DFT results

*CH3C(O)O + *O → *CH2C(O)O + *OH on Ir(211) by optB88-vdW//rev-vdW-DF2 (remark: not checked against measurements) → reaction energy (each species adsorbed separately) 0.59 eV
clean NiAl(110) surface, Cl atom (bonded to Hf, and to Al of the surface; one of 4 alike) of intact adsorbed HfCl4, at a coverage of 1.08/nm² by r2SCAN ΔSCF on r2SCAN+rVV10 geometries (remark: not checked against measurements) → core-level Cl 2p3/2 binding-energy shift (relative to Cl bonded to Hf in gaseous HfCl4, after adding the adsorbate-free surface's work function) -2.53 eV, initial-state part of the Cl 2p3/2 shift (relative to Cl bonded to Hf in gaseous HfCl4, after adding the adsorbate-free surface's work function) -0.12 eV, final-state (screening) part of the Cl 2p3/2 shift (relative to Cl bonded to Hf in gaseous HfCl4, after adding the adsorbate-free surface's work function) -2.41 eV